Computed values

According to LAK, a freestanding sheet of InSb3Se3S3 (remark: doubtful) has an E_vac − E_CBM of 4.10 eV. At the PBE level, a freestanding sheet of diarsenic trisulfide shows an E_vac − E_CBM of 3.41 eV. At the PBEsol level, the (11-20) surface of Cs2BrCl [R-3m, #166] (10.0 Å slab) shows an E_vac − E_CBM of 1.34 eV. According to r²SCAN, the (0001) surface of hexagonal Gd2O3 [P-3m1] (5.8 Å film) has an E_vac − E_CBM of 2.33 eV. As measured, Gd2O3 (Ia-3) has an electron affinity of 2.5 eV. At the r²SCAN level, a sheet of GeBiInTe4 [R3m] (1 layer) (remark: doubtful) shows an E_vac − E_CBM of 4.57 eV. According to PBE0@PBE, the (11-20) surface of Mg2CdZnO4 [P3m1, #156] (8.2 Å slab) has an E_vac − E_CBM of 3.29 eV. At the HSE06@PBE level, the (110) surface of SnSiO4 [I41/amd, #141] (9.3 Å slab) shows an E_vac − E_CBM of 5.85 eV. At the PBE level, the (11-20) surface of GaAlP2 [R3m, #160] (5.8 Å slab) shows an E_vac − E_CBM of 5.03 eV. At the r²SCAN level, the (11-20) surface of AlBN2 [R3m] (8.5 Å film) shows an E_vac − E_CBM of 2.23 eV. At the r2SCAN+D3(BJ)-ATM level, the (11-20) surface of In4GaP5 [R3m, #160] (4.1 Å slab) shows an E_vac − E_CBM of 3.56 eV. According to LDA, the (11-20) surface of In4NP2As [R3m, #160] (6.1 Å slab) has an E_vac − E_CBM of 4.56 eV. At the PBE level, the (110) surface of gallium antimonide (13.2 Å slab) shows an E_vac − E_CBM of 4.09 eV. As measured, the (110) surface of GaSb (F-43m) has an electron affinity of 4.06 eV (single crystal, (110) face, photoelectric threshold minus gap). At the PBEsol level, a freestanding sheet of Ge2PBr (at an in-plane biaxial strain of +2%) shows an E_vac − E_CBM of 4.51 eV. According to AM05, the (100) surface of HZO [Cmmm, #65] (13.7 Å slab) has an E_vac − E_CBM of 3.56 eV. According to PBEsol, the (110) surface of tetragonal silicon disulfide [I-42d, #122] (13.3 Å slab) has an E_vac − E_CBM of 3.99 eV. According to HSE06@PBE, a sheet of LaI3 [R-3] (1 layer) has an E_vac − E_CBM of 2.26 eV.